Computed values

When the reaction MoH(C5H5)2* + H2 → MoH2(C5H5)* + CpH on Cp2MoH2-exposed amorphous HfO2 (6.7 OH·nm⁻²) carrying O-MoH(C5H5)2* from reaction with O-H*, with H2 released (1.19 nm² cell) is calculated with HSE06-D3(BJ)//r2SCAN+rVV10 (remark: not checked against measurements; one patch of a glass that a learned potential made; the reference surface relaxed to a lower form), the reaction energy with the products still adsorbed, referenced to the separated reactants is 0.42 eV, the energy of the separated products relative to the separated reactants is 1.40 eV, the net reaction energy with reactants and products at infinite separation and the surface annealed is 0.81 eV and the by-product desorption energy is 0.99 eV.

When the reaction [C5H14NSi]* + Ru(acac)3 → acac* + [C5H14NSi]Ru(acac)2* (Ru(acac)3 = tris(acetylacetonato)ruthenium) at a full inhibitor layer of (dimethylamino)trimethylsilane (bound by SiMe3(NMe2) → SiC5H14N* + ½ H2; 1.9 per nm²) on clean Ru(0001) (1.57 nm² cell, gas at 10 Pa) is calculated with transition-state theory on rev-vdW-DF2//r2SCAN+rVV10 (remark: not checked against measurements; from a constrained structure, not a true saddle; the final products' energy is unknown; with estimated vibrations), the common logarithm of the net per-site reaction rate in s⁻¹ at 150 °C, competition from other reactions ignored is -43.3, the common logarithm of the net per-site reaction rate in s⁻¹ at 250 °C, competition from other reactions ignored is -36.4 and the common logarithm of the net per-site reaction rate in s⁻¹ at 350 °C, competition from other reactions ignored is -31.7.

When the reaction Y(MeCp)3 → C18H20Y* + H* (by C-H scission, with the H going to the surface's N; Y(MeCp)3 = tris(methylcyclopentadienyl)yttrium) on TiN (100), bare (1.16 nm² cell, gas at 10 Pa) is calculated with transition-state theory on rev-vdW-DF2//r2SCAN+rVV10 (remark: this method missed its lab check on sticking probabilities; with estimated vibrations), the log k (base 10, k in s⁻¹) for the surface reaction from the adsorbed state at 250 °C is 1.6.

When the reaction Cl* + Hf(MeCp)2Me(OMe) → OMe* + Hf(MeCp)2MeCl (Hf(MeCp)2Me(OMe) = methoxo(methyl)bis(methylcyclopentadienyl)hafnium) on α-cristobalite SiO2(101) surface with 4.9 Cl atoms per nm² (1.63 nm² cell) is calculated with r2SCAN+rVV10 (remark: not checked against measurements), the reaction energy with the products still adsorbed, referenced to the separated reactants is -1.17 eV, the energy of the separated products relative to the separated reactants is -0.75 eV and the by-product desorption energy is 0.42 eV.